α-cristobalite SiO2(101) with 4.9 single silanols per nm², etch step (*NH)(*O)2SiF + HF(g) + HF(g) → (*NH)(*O)SiF2 + *OH + HF(g) (HF breaking the Si-O back bond, with a second HF as the proton's relay; NH in place of one of the site's O neighbours), 1.63 nm² cell by transition-state theory on r2SCAN+rVV10 (remark: this method missed its lab check on barriers; a higher saddle may lie on the way) => log10 of the rate constant of crossing the barrier in s⁻¹ (from the adsorbed state, 25 °C) -12.8, log10 of the rate constant of crossing the barrier in s⁻¹ (from the adsorbed state, 250 °C) -2.3
β-Si3N4(0001) functionalized with 6.0 NH2 and 6.0 NH per square nanometer, reaction N-H* + SnMe4 → N-SnMe3* + CH4 (first ligand exchange), in-plane supercell area of 1.50 nm² by transition-state theory on HSE06-D3(BJ)//r2SCAN+rVV10 with a CCSD(T) cluster correction (remark: r2SCAN+rVV10 missed its lab check on barriers) => log10 of the rate constant of crossing the barrier in s⁻¹ (from the adsorbed state, 100 °C) -14.5, log10 of the rate constant of crossing the barrier in s⁻¹ (from the adsorbed state, 200 °C) -9.0, log10 of the rate constant of crossing the barrier in s⁻¹ (from the adsorbed state, 300 °C) -5.5, log10 of the rate constant of crossing the barrier in s⁻¹ (from the adsorbed state, 400 °C) -3.0
Ge(100)-(2×1), with one Br on each dimer atom, etch step (*Ge)GeBr3 + HBr(g) → *GeH + GeBr4(g) (HBr breaking the last Ge-Ge back bond; once the site has reacted with 2 Br2), 1.28 nm² cell by transition-state theory on r2SCAN+rVV10 (remark: this method missed its lab check on barriers; a barrierless path may exist; a higher saddle may lie on the way; includes the strain of a crowded layer; other bonds change too; the saddle covers only a later part of the step) => log10 of the rate constant of crossing the barrier in s⁻¹ (from the start of the path, 25 °C) -0.5, log10 of the rate constant of crossing the barrier in s⁻¹ (from the start of the path, 250 °C) 4.4, log10 of the rate constant of crossing the barrier in s⁻¹ (from the start of the path, 600 °C) 7.1